DFT results

compound & theory & remark & log10 of the desorption rate constant in s⁻¹ at 200 °C & log10 of the desorption rate constant in s⁻¹ at 300 °C & log10 of the desorption rate constant in s⁻¹ at 400 °C \\
\hline
NO on Al-terminated γ-TiAl(110) & detailed balance with unit sticking on rev-vdW-DF2 & this method missed its lab check on binding energies & -23.5 & -16.4 & -11.5 \\
AlBr₃(ads) on Al₃Sc(111) with Al/Sc termination & detailed balance with unit sticking on r²SCAN+rVV10//rev-vdW-DF2 & the same calculation in rev-vdW-DF2 missed its lab check on binding energies & -5.2 & -1.5 & 1.1 \\
CpH adsorbed on Al-terminated θ-CuAl2(001) & detailed balance with unit sticking on RPBE//rev-vdW-DF2 & the same calculation in rev-vdW-DF2 missed its lab check on binding energies & 12.0 & 13.0 & 13.6 \\
Si-terminated MoSi₂(101̄1) slab (hexagonal bulk structure) with MoF₄ adsorbed & detailed balance with unit sticking on RPBE//rev-vdW-DF2 & the same calculation in rev-vdW-DF2 missed its lab check on binding energies; the surface itself rearranges & 8.0 & 10.0 & 11.4 \\